First-principles data

CdSe$_{2}$Te$_{2}$Zn$_{3}$ (Amm2) was studied in PET-OMat-S+D3(BJ) (machine-learned potential), where its B$_{0}$ equals 51 GPa.
PdAl2 (Fm-3m) was studied in HSE12s (remark: doubtful), where its DOS within ~0.4 eV of E$_{F}$ equals 0.285 states/eV per atom.
Zn$_\text{Co}$ in CoScSn$_{4}$ (Fmmm) (1 in every 4 substituted) was studied in optB88-vdW (remark: doubtful: it includes the strain energy of another functional's geometry), where its energy of substitution equals 0.86 eV.
Fe$_\text{Cr}$ in CrHfN (P4/nmm) (1 in every 8 substituted) was studied in r²SCAN (remark: doubtful: the cells may be in different spin or electronic states, so their differences needn't come from the stated change), where its length of lattice vector a equals 3.140 angstrom, its cell parameter along the c axis equals 7.412 angstrom and its relative change in volume per atom equals 3.066 %.
Within GGA-PBEsol, the (001) facet of Mn$_{2}$S$_{4}$V (C2/m) (film thickness 10.4 Å) is found to have a work function φ of 5.21 eV.
Neutral Nb$_\text{Ta}$ (site 2 of 4) in NbP$_{6}$Ta$_{4}$W (Imm2) (36 atoms per supercell, pure elements as reference) was studied in r²SCAN, where its formation energy equals -0.18 eV.
Within GGA-PBEsol, In$_\text{Pd}$ in MoPd$_{2}$ (I4/mmm) (1 in every 18 substituted) is found to have a DOS within ~0.4 eV of E$_{F}$ of 0.747 states/eV per atom.
Within LDA, an isolated sheet of Cl$_{4}$ORuTl (C2/m) (layer count 1) is found to have a work function φ of 6.70 eV.
Se$_\text{Ge}$ in Ge$_{2}$N$_{2}$O (Cm) (1 in every 12 substituted) was studied in LDA, where its theoretical widest band gap in the vicinity of the Fermi level equals 2.161 eV and its theoretical HOMO-LUMO gap equals 2.161 eV.
Neutral Al$_\text{As}$ (site 5 of 6) in Al$_{7}$As$_{6}$P (R3m) (42-site supercell) was studied in r²SCAN (remark: doubtful: the moment doesn't fit the electron count, so bands are partly filled on this k-mesh), where its net magnetic moment of the simulation cell (spin only) equals 1.75 Bohr magnetons and its highest spin moment of any atom equals 0.157 Bohr magnetons.
Within GGA-PBEsol, Ti4NiPt3Ge4 (P-43m) is found to have a B$_{0}$ of 165 GPa.
Within GGA-PBEsol, the (110) facet of BMg$_{3}$N$_{3}$ (P4/mmm) (film thickness 6.5 Å) is found to have a surface formation energy of 0.81 J/m².